| Formula | Space group | Case | Method | Remark | Result |
|---|---|---|---|---|---|
| YSn₃ | Pm3̄m | - | LDA | doubtful: the k-mesh, or the interpolation on it, may be too coarse | electronic DOS in a window of about ±0.2 eV centered on the Fermi energy 0.475 states/eV per atom |
| nickel monosilicide (001) | Pmmn | 18.7 Å slab | PBE | - | electronic DOS in a window of about ±0.2 eV centered on the Fermi energy 0.351 states/eV per atom |
| EuPd₂Si₂ (100) | I4/mmm | 4.2 Å slab | PBE | doubtful | electronic DOS in a window of about ±0.2 eV centered on the Fermi energy 0.998 states/eV per atom; spin polarization ratio near the Fermi energy 24.45 % |
| anti-ThCr2Si2-type Ce₂BiO₂ | - | - | PBE | - | electronic DOS in a window of about ±0.2 eV centered on the Fermi energy 2.129 states/eV per atom; spin polarization ratio near the Fermi energy 85.33 %; largest atomic spin magnetic moment 0.637 μ_B |
| fcc cobalt (110) | - | 7.5 Å slab | PBE | - | electronic DOS in a window of about ±0.2 eV centered on the Fermi energy 1.131 states/eV per atom; spin polarization ratio near the Fermi energy -73.89 %; largest atomic spin magnetic moment 1.835 μ_B |
| In2AlNSb2 | I-4m2 | (100) surface, 6.2 Å film | PBEsol | - | electronic DOS in a window of about ±0.2 eV centered on the Fermi energy 0.231 states/eV per atom |
| CaF2-type cobalt disilicide (111) | - | 9.3 Å slab | PBE | - | electronic DOS in a window of about ±0.2 eV centered on the Fermi energy 0.715 states/eV per atom |
| Ti₂CoAl₃ (110) | P4mm | 8.2 Å slab | PBEsol | - | electronic DOS in a window of about ±0.2 eV centered on the Fermi energy 0.894 states/eV per atom |